First-principles data

r2SCAN+rVV10 predicts that a free-standing (010) slab of polar orthorhombic (Pca21) HfO$_2$ with 5 cation layers (polar axis along c, clean surfaces) (remark: not checked against measurements; it may have no barrier to the lower form; only metastable) has a surface energy γ (mean of both faces) of 2.40 J m-2, a ΔE$_{tot}$ w.r.t. the bulk P21/c phase of 834.4 meV per cation, a relative energy (vs. this slab's lowest-energy structure found) of 126 meV per cation and an absolute vacuum-level difference between the two surfaces of 0.06 eV.